## wurtzite AlN [P63mc], Pt on Al's site, charge -2, spin 1/2, about C1 symmetry, nucleus: Pt with 3 N at 2.06 to 2.18 Å, part of the defect and with the most spin
HSE06 hybrid DFT results
remark: transition-metal guests' couplings missed their lab check; much of the isotropic part may be the PAW potential's error; the orbital term is left out, and may be large
A_iso(¹⁹⁵Pt): -866 MHz